Computed values

hexagonal Ni3Sn, H interstitial (H_i) by r²SCAN -> single-atom hydrogen binding energy in the host 0.22 eV, relaxation volume of one H interstitial 1.9 Å^3, M_tot(host cell + one H atom) − M_tot(host cell) 0.00 μB
kesterite Cu2ZnSiS4(112) surface by r²SCAN -> surface energy per unit area 0.7 J m⁻²
SrLaAlGeO6 [R3] by r²SCAN -> crystal density 6.39 g/cm³, energy above the lowest-energy combination of other phases 26 meV/atom, E_coh 6.05 eV per atom
KAuO [I4/mmm] by the study of doping limits (r2SCAN, against HSE06's band edges) -> p-type Fermi-level pinning energy above the valence-band maximum 0.04 eV, n-type doping limit below the CBM 0.22 eV
RbHf4Zr2TiN8 [R-3m] by r²SCAN -> E_f -1.8 eV per atom
SnTe [P213] by r2SCAN+rVV10 -> E_f -0.2 eV per atom [measured: SnTe (cubic, Fm-3m): formation enthalpy = -61.1 kJ/mol]
ScZr2V3N3 [Pmm2] by r²SCAN -> maximum atomic magnetic moment μ_max 1.01 μB, magnetization 0.01 T, magnitude of the spin polarisation P at the Fermi energy 4 %
Ru3Ir(0001) surface [P63/mmc], slab: large by r²SCAN -> E_ads of H2O (r2SCAN) -0.62 eV, E_ads of NH3 (r2SCAN) -1.15 eV, r2SCAN adsorption energy difference (H2O minus NH3) 0.52 eV